According to Boltzmann equation in the hybrid HSE06, with Mg's mass set to 87.6, Mg6TiO8 (space group Fm-3m) (temperature: 600, mass of: Mg, mass: 87.6) has a direction-averaged lattice thermal conductivity κ_lat at 600 K from the HSE06 phonon BTE with one element's atomic mass altered of 3.97 W/mK, a lattice thermal conductivity along the most conductive direction at 600 K from the Boltzmann transport equation (HSE06, atomic mass of one element changed) of 3.97 W/mK, a phonon thermal conductivity κ_ph in the lowest-κ direction at 600 K, from the Boltzmann equation with the HSE06 hybrid functional and a modified mass for one element of 3.97 W/mK, a κ_L,max/κ_L,min at 600 K (HSE06 phonon BTE, mass of one element altered) of 1.00, an average isotopically pure lattice thermal conductivity at 600 K (BTE, HSE06, atomic mass of one element changed) of 4.03 W/mK and a mean relative phonon linewidth at 600 K (BTE, HSE06, one element's mass changed) of 5.68 %.